Computed values

Compound, Space group, System, Method, Remark, Result
am-Al2O3 with a surface F concentration of 7.2 at./nm², -, "Cl atom (bonded to Al of the surface) of reacted BCl3 (split into BCl2 (on O) and Cl (on Al)), surface concentration Γ = 0.90 nm⁻²", r²SCAN ΔSCF on r²SCAN+rVV10 geometries, "not checked against measurements; one small patch, and a learned potential made the glass; the surface is metastable, as it has a lower form; other products may be lower", Cl 2p3/2 binding energy shift relative to Cl bonded to B in gas-phase BCl3 -1.50 eV; initial-state term of ΔEB(Cl 2p3/2) relative to Cl attached to B in BCl3 gas -0.62 eV; core-hole screening part of the Cl 2p3/2 CLS relative to Cl bonded to B in an isolated BCl3 molecule -0.88 eV
layered hexagonal (held flat) Ga0.75Sc0.25N with compensating vacancies on 2.08% of the cation sites and compensating vacancies on 2.08% of the N sites, -, "zero pressure, one Ga35Sc12N47 SQS", HSE06 on r²SCAN+rVV10 geometries, not checked against measurements, total energy difference with respect to the wurtzite phase 255.2 meV per formula unit
AlH3(N(CH3)3) adsorbed on Al-terminated γ-TiAl(110), -, -, detailed balance with unit sticking on optB88-vdW//rev-vdW-DF2, the same calculation in rev-vdW-DF2 missed its lab check on binding energies, log₁₀ of the desorption rate coefficient in s⁻¹ at 200 °C -1.0; log₁₀ of the desorption rate coefficient in s⁻¹ at 300 °C 2.2; log₁₀ of the desorption rate coefficient in s⁻¹ at 400 °C 4.5
rutile germania, P4_2/mnm, "pair made of a N substitutional on O and an O vacancy (N_O–V_O), minimum-energy geometry along the jump path", PBEsol, a rival form or path lies close; not checked against measurements, "lowest principal value of the defect elastic dipole, q = +1, Fermi energy at the valence-band maximum (expansion positive) 0.2 eV; intermediate principal value of the elastic dipole tensor (positive = expansive) for charge state +1, Fermi level at the VBM 6.5 eV; largest principal elastic dipole component, q = +1, Fermi level referenced to and set at the VBM (positive sign for lattice dilation) 9.4 eV"